PBE-D3 gives extra-framework Cu at the Ga site of FER zeolite containing 0 Ge a binding of CO of 166 kJ/mol, a binding of N2 of 83.7 kJ/mol, a binding of CO2 of 42.7 kJ/mol and a largest sphere that passes of 3.8 Å.